Calculated properties

HCl on the 2×1 reconstructed Si(100) surface terminated by one F per dimer atom, molecular adsorption, coverage 0.85 nm⁻² by HSE06-D3//r²SCAN+rVV10 (remark: not checked against measurements) → E_slab+ads − E_slab − E_ads,free -0.22 eV
atomic I adsorbed on Si-terminated tetragonal MoSi2(112) precovered with 12.1 O per nm², 1.24 nm² cell by RPBE//rev-vdW-DF2 (remark: the same calculation in rev-vdW-DF2 missed its lab check on clean surfaces; the surface itself rearranges; the layer has a lower arrangement that the search missed; may include a further rebuilding of the surface) → chemisorption or physisorption energy (negative if bound) -1.66 eV, ΔE_ads relative to the clean surface (positive = weaker adsorption) 0.66 eV
CH₃CH₂CH₂CH₃/HfSi(210) adsorption system (Si-terminated surface, crystal axes chosen so that b < c < a) by rev-vdW-DF2 (remark: this method missed its lab check) → chemisorption or physisorption energy (negative if bound) -0.55 eV, E_f (vs. CH₄(g), H₂(g)) 1.41 eV
Ru(PhEt)(chd) adsorbed on Ru(0001) precovered with 7.5 O per nm², 1.59 nm² cell, PhEt: ethylbenzene, chd: 1,3-cyclohexadiene by r²SCAN+rVV10//rev-vdW-DF2 (remark: the same calculation in rev-vdW-DF2 missed its lab check on clean surfaces) → chemisorption or physisorption energy (negative if bound) -1.93 eV, ΔE_ads relative to the clean surface (positive = weaker adsorption) 0.46 eV
atomic F adsorbed on bare Si0.5Ge0.5(100), with buckled dimers (p(2×2)), coverage of 0.82 nm⁻² by RPBE-D3//r²SCAN+rVV10 (remark: the same calculation in r2SCAN+rVV10 missed its lab check; one random arrangement of the alloy) → E_slab+ads − E_slab − E_ads,free -5.05 eV, ΔE_ads relative to ½ F₂(g) -4.07 eV
SiCl4 adsorbed on bare amorphous Al2O3, coverage 0.90 per nm², intact by HSE06-D3//r²SCAN+rVV10 (remark: not checked against measurements; one small patch, and a learned potential made the glass; at best metastable, as a reacted form is lower in r2SCAN+rVV10) → E_slab+ads − E_slab − E_ads,free -0.80 eV
Al(CH₃)₂F surface species on an Al₃Ti(110) slab with aluminum termination by RPBE//rev-vdW-DF2 (remark: the same calculation in rev-vdW-DF2 missed its lab check; some starts fell apart, so it may be short-lived) → chemisorption or physisorption energy (negative if bound) -0.57 eV, ΔE_form (ref. Al(s), CH₄(g), HF(g), H₂(g)) -0.53 eV
HNMe2 adsorbed on aminated monoclinic HfO2(001), with 3.8 bridging NH2 and 3.8 bridging OH per nm², molecular adsorption, coverage 0.95 nm⁻² by rev-vdW-DF2//r²SCAN+rVV10 (remark: not checked against measurements; the surface is metastable, as it has a lower form) → E_slab+ads − E_slab − E_ads,free -0.70 eV
PtCl₂(CO)₂/PtSi(011), Si-terminated, axes b < a < c by rev-vdW-DF2 (remark: this method missed its lab check; a pose with a barely broken bond is lower; some starts fell apart, so it may be short-lived) → chemisorption or physisorption energy (negative if bound) -1.77 eV, formation energy w.r.t. Pt(s) + CH₄(g) + H₂O(g) + HCl(g) + H₂(g) 2.60 eV
C₂H₄ on θ = 0.5 ML O (threefold hollows, 2×1) on Mo(110), molecular adsorption, coverage 0.89 nm⁻² by RPBE (remark: not checked against measurements; a bond of the surface opens) → E_slab+ads − E_slab − E_ads,free -0.30 eV
CoCp(CO)2 adsorbed on bare Cu(111), molecular adsorption, coverage 1.14 nm⁻² by rev-vdW-DF2 (remark: the same calculation in r2SCAN+rVV10 missed its lab check) → E_slab+ads − E_slab − E_ads,free -0.97 eV
SiHMe3 adsorbed on 4H-SiC(0001), with one H on each top Si atom, molecular adsorption, coverage 1.02 nm⁻² by rev-vdW-DF2//r²SCAN+rVV10 (remark: not checked against measurements) → E_slab+ads − E_slab − E_ads,free -0.26 eV
Al(CH₃)₃ on Al-terminated RuAl(100) with 6.5 preadsorbed CH₃ per nm², slab cell with a surface area of 1.07 nm² by r²SCAN+rVV10//rev-vdW-DF2 (remark: the same calculation in rev-vdW-DF2 missed its lab check on clean surfaces) → chemisorption or physisorption energy (negative if bound) -0.60 eV
atomic H adsorbed on a free monolayer of h-BN, coverage of 0.74 nm⁻² by ωB97M-V//r²SCAN+rVV10 (remark: not checked against measurements) → E_slab+ads − E_slab − E_ads,free 0.02 eV, ΔE_ads relative to ½ H₂(g) 2.38 eV
cyclo[CH(SiH3)CHCHCHCH] adsorbed on Si-terminated TiSi(210) (axes b < c < a) by rev-vdW-DF2 (remark: this method missed its lab check) → chemisorption or physisorption energy (negative if bound) -1.71 eV, E_f [SiH₄(g)/CH₄(g)/H₂(g) reference] 4.28 eV
Hf(OtBu)4 adsorbed on hydroxylated monoclinic ZrO2(-111), with 4.5 bridging OH per nm², molecular adsorption, coverage 0.56 nm⁻² by r²SCAN+rVV10 (remark: not checked against measurements; a bond of the surface opens) → E_slab+ads − E_slab − E_ads,free -2.84 eV
HfCl4 adsorbed on fluorinated anatase TiO2(001), with 4.7 terminal F per nm², molecular adsorption, coverage 0.78 nm⁻² by ωB97M-V//r²SCAN+rVV10 (remark: not checked against measurements; the real surface's reconstruction is left out) → E_slab+ads − E_slab − E_ads,free -2.25 eV
CF3CH2OH adsorbed on α-cristobalite SiO2(101) with 4.9 single silanols per nm², coverage 0.61 per nm², intact by RPBE-D3//r²SCAN+rVV10 (remark: the same calculation in r2SCAN+rVV10 missed its lab check) → E_slab+ads − E_slab − E_ads,free -0.57 eV
HfCl₄ adsorbed on the bare (111) surface of Ge in a (2×2) adatom plus rest-atom reconstruction, molecular adsorption, coverage 0.60 nm⁻² by RPBE-D3//r²SCAN+rVV10 (remark: the same calculation in r2SCAN+rVV10 missed its lab check) → E_slab+ads − E_slab − E_ads,free -0.86 eV
Si₂Cl₆ adsorbate on β-phase Si₃N₄(0001) with 6.0 F and 6.0 NH per nm², molecular adsorption, coverage 0.67 nm⁻² by HSE06-D3//r²SCAN+rVV10 (remark: not checked against measurements) → E_slab+ads − E_slab − E_ads,free -0.69 eV
WCl5 adsorbed on bare MgO(100), coverage 0.71 per nm², intact by HSE06-D3//r²SCAN+rVV10 (remark: not checked against measurements; a bond of the surface opens) → E_slab+ads − E_slab − E_ads,free -3.52 eV
cyclo[CH2CH2CH2CH2CHCH] adsorbed on Ir(111) by optB88-vdW//rev-vdW-DF2 (remark: the same calculation in rev-vdW-DF2 missed its lab check) → chemisorption or physisorption energy (negative if bound) -1.28 eV, E_f (vs. CH₄(g), H₂(g)) 3.93 eV
SiH(NMe2)3 adsorbed on a free monolayer of MoS2, with one top S in 16 missing, molecular adsorption, coverage 0.72 nm⁻² by r²SCAN+rVV10 (remark: not checked against measurements; the gap nearly closes, so it's sensitive to the cell and method) → E_slab+ads − E_slab − E_ads,free -0.67 eV
SiH2Cl2 adsorbed on bare TiN(100), coverage 0.86 per nm², intact by RPA@PBEsol//r²SCAN+rVV10 (remark: not checked against measurements; at best metastable, as a reacted form is lower in r2SCAN+rVV10) → E_slab+ads − E_slab − E_ads,free -1.39 eV
butanal adsorbed on bare θ-TaN(0001), ending in Ta, molecular adsorption, coverage 1.12 nm⁻² by r²SCAN+rVV10 (remark: this method missed its lab check; the surface is metastable, as it has a lower form) → E_slab+ads − E_slab − E_ads,free -3.56 eV
SiH3(NMe2) on the adsorbate-free Ta(110) surface, molecular adsorption, coverage 0.81 nm⁻² by rev-vdW-DF2 (remark: the same calculation in r2SCAN+rVV10 missed its lab check; at best metastable, as a reacted form is lower in r2SCAN+rVV10) → E_slab+ads − E_slab − E_ads,free -2.73 eV
CH3CH2CH2CH3 adsorbed on Ni(111) by optB88-vdW//rev-vdW-DF2 (remark: the same calculation in rev-vdW-DF2 missed its lab check) → chemisorption or physisorption energy (negative if bound) -0.57 eV, E_f (vs. CH₄(g), H₂(g)) 1.39 eV
SiHCl₃ adsorbed on a clean amorphous InGaZnO₄ surface, molecular adsorption, coverage 0.86 nm⁻² by HSE06-D3//r²SCAN+rVV10 (remark: not checked against measurements; partly dissociated, with a bond stretched by over 18%; one small patch, and a learned potential made the glass; at best metastable, as a reacted form is lower in r2SCAN+rVV10) → E_slab+ads − E_slab − E_ads,free -1.46 eV
WF₆ on hydroxylated wurtzite ZnO(0001) (5.6 bridging OH/nm²), molecular adsorption, coverage 0.92 nm⁻² by HSE06-D3//r²SCAN+rVV10 (remark: not checked against measurements; the slab has an unscreened polarization field; a bond of the surface opens) → E_slab+ads − E_slab − E_ads,free -3.28 eV
SiH3(NMe2) adsorbed on bare bixbyite In2O3(111), coverage 0.56 per nm², intact by RPBE-D3//r²SCAN+rVV10 (remark: not checked against measurements; partly dissociated, with a bond stretched by over 18%; at best metastable, as a reacted form is lower in r2SCAN+rVV10) → E_slab+ads − E_slab − E_ads,free -0.96 eV
SiH₃OCH(CH₃)₂ adsorbed on the Si-terminated C54 TiSi₂(111) surface by r²SCAN+rVV10//rev-vdW-DF2 (remark: the same calculation in rev-vdW-DF2 missed its lab check) → chemisorption or physisorption energy (negative if bound) -0.75 eV, formation energy w.r.t. CH₄(g) + H₂O(g) + SiH₄(g) + H₂(g) 0.92 eV
AlCl3 adsorbed on Al/Ni-terminated NiAl(110) precovered with 12.8 Al per nm², 0.94 nm² cell by r²SCAN+rVV10//rev-vdW-DF2 (remark: the same calculation in rev-vdW-DF2 missed its lab check on clean surfaces) → chemisorption or physisorption energy (negative if bound) -1.65 eV, ΔE_ads relative to the clean surface (positive = weaker adsorption) 0.18 eV